Q: What does r2SCAN+rVV10 give for SbAs3Te6 [P21/m]?
A: The mean atoms-in-molecules (AIM) charge on Sb is 0.59 e, the mean atoms-in-molecules (AIM) charge on As is 0.18 e and the mean atoms-in-molecules (AIM) charge on Te is -0.19 e.

Task: estimate the r2SCAN result for NbCrSi [Pnma, no. 62].
Answer: mean atoms-in-molecules (AIM) charge on Nb 0.95 e, mean atoms-in-molecules (AIM) charge on Cr 0.40 e and mean atoms-in-molecules (AIM) charge on Si -1.35 e